freestanding ZnO thin film with (0001) orientation and 7 cation layers derived from the wurtzite structure (P63mc), 2×2 cell, with 2 × (OH⁻ added on the positive face and H⁺ added on the negative face) per 36 Å² cell by r2SCAN+rVV10 (remark: the same calculation in HSE06 missed its lab check; sensitive to the arrangement of H; the k-mesh can miss a band edge) -> ionisation energy (from the bulk band edge, polarization's positive face) 4.37 eV, ionisation energy (from the bulk band edge, polarization's negative face) 4.79 eV
bond scission step CH₃CH(CH₃)NC(CH₃)N* → CH₃C(CH₃)NC(CH₃)N* + H* on the Al/Ni-terminated (110) facet of NiAl decorated with Al adatoms at 12.8 nm⁻², 0.94 nm² cell by harmonic transition-state theory on rev-vdW-DF2 (remark: this method missed its lab check on clean surfaces' barriers; the surface itself rearranges) -> log10 of the forward rate constant in s⁻¹ (200 °C) -1.9, log10 of the forward rate constant in s⁻¹ (300 °C) 0.6, log10 of the forward rate constant in s⁻¹ (400 °C) 2.4, log10 of the backward rate constant in s⁻¹ (300 °C, per site at unit coverages) 9.8
orthorhombic Al₆Re (Cmcm), rearranged defect that replaces one Al with Cl by PBEsol + defect scattering theory (remark: not checked against measurements; only the initial slope, as a whole at.% may add far less; less reliable, as a host atom has left its site) -> residual resistivity in the dilute limit (averaged over directions) 66.8 μΩ cm per at.%
silicon (amorphous, hydrogenated, 10 at.% H, cell formula H₁₂Si₁₀₈), reaction Si-H + CH3OH → Si-OCH3 + H2 of one molecule with one Si-H bond, at one 1.5 Å bond picked for a low transition state, with the attacked Si bonded to H at 1.50, Si at 2.32, Si at 2.36 and Si at 2.37 Å, and the leaving H to 1 Si by PBE0-D3(BJ) on r2SCAN+rVV10 geometries (remark: a learned potential made the glass) -> theoretical gap of the cell at Γ (before the molecule comes) 2.23 eV, theoretical gap of the cell at Γ (with the molecule beside it, before it reacts) 2.15 eV, theoretical gap of the cell at Γ (at the transition state) 2.20 eV, theoretical gap of the cell at Γ (in the product) 2.22 eV
hexagonal titanium (11-29) surface (P6₃/mmc), unreconstructed, vicinal to (0001) by r2SCAN+rVV10 on rescaled PBEsol geometries (remark: not checked against measurements; run without spin, though a magnetic state lies lower) -> surface energy 2.49 J/m2; vs experimental value: Ti (Im-3m): mean surface energy = 1.7 J/m² (high temperature, near melting point)
4H-silicon carbide, Hᵢ–S_C, on the quasi-cubic site of C, net spin 0 μB at charge +3 and 1 μB at charge +2 by HSE06 (remark: a lower electronic state was found; it has rearranged away from the named sites; one charge is never the lowest (negative U); the pair isn't bound at some charges; one vibration describes it poorly; from an extrapolated curve; such values missed their lab check) -> Huang Rhys factor (charge +2, from the geometry of charge +3) 12
WCl₆ on clean monoclinic HfO₂(-111), coverage 0.76 per nm², intact by r2SCAN+rVV10 (remark: at best metastable, as a reacted form is lower in r2SCAN+rVV10; a bond of the surface opens) -> net Bader charge on the adsorbate -0.33 e, vacuum level shift on adsorption 0.47 eV
zircon-type ZrSiO₄, point defect Li_Zr by r²SCAN -> distance from the Li atom to its nearest neighbour, O (charge 0) 1.80 Å, displacement of the Li atom from the lattice site (charge 0) 0.42 Å, distance from the Li atom to its nearest neighbour, O (charge -1) 1.96 Å, displacement of the Li atom from the lattice site (charge -1) 0.38 Å, distance from the Li atom to its nearest neighbour, O (charge -2) 1.97 Å, displacement of the Li atom from the lattice site (charge -2) 0.22 Å